AlGaNSb (Pmm2) by rev-vdW-DF2 -> DOS within ~0.2 eV of EF 0.306 states/eV per atom, ⟨vF⟩ 7.396 10⁵ m/s
FeZn3O4 (Pmn21) by PBE+U -> largest local magnetic moment (spin contribution) 3.710 Bohr magnetons
WSSe, sheet, both in-plane lattice constants changed by -1.2% by WC -> strain energy 4.811 meV per atom, average in-plane stress (tensile positive) -2.116 N/m
RuZrSr₂O₆ (P4/mmm) by DFT (PBE) (remark: doubtful) -> largest local magnetic moment (spin contribution) 1.097 Bohr magnetons